- tetragonal BaRh2Zn2 [I4/mmm, #139], neutral Rh vacancy, 25-atom cell: PBEsol density of states N(E) averaged over approximately EF ± 0.4 eV 0.491 states/eV per atom